DFT results

gallium nitride (GaN), Mn–F defect pair (Mn_Ga–F_N), charge -1, spin 5/2, about C1 symmetry; r2SCAN on HSE06 geometries; net spin on all the F atoms 0.06 electrons; net spin on all the Ga atoms 0.15 electrons; net spin on all the Mn atoms 4.47 electrons; net spin on all the N atoms 0.32 electrons
ferroelectric orthorhombic HfO2, N–F defect pair (N_O–F_O), charge -1, spin 1/2, on the O site with 3 Hf at a mean 2.10 Å and the O site with 4 Hf at a mean 2.18 Å, about C1 symmetry; HSE06 hybrid DFT (remark: this charge is never the stable one; the electron may be partly the host's own); net spin on all the F atoms 0.01 electrons; net spin on all the Hf atoms 0.64 electrons; net spin on all the N atoms 0.00 electrons; net spin on all the O atoms 0.35 electrons
MgO (Fm-3m), F on O's site next to a vacancy of Mg, charge +1, spin 1, about Cs symmetry; HSE06 hybrid DFT (remark: HSE06, which gave the structure, may spread the hole too far); net spin on all the F atoms 0.00 electrons; net spin on all the Mg atoms -0.04 electrons; net spin on all the O atoms 2.04 electrons
N2OSi2 (Cmc21), P–F defect pair (P_Si–F_O), charge +1, spin 1/2, about C1 symmetry; DD-PBE0 on HSE06 geometries; net spin on all the F atoms 0.00 electrons; net spin on all the N atoms 0.38 electrons; net spin on all the O atoms 0.06 electrons; net spin on all the P atoms 0.54 electrons; net spin on all the Si atoms 0.02 electrons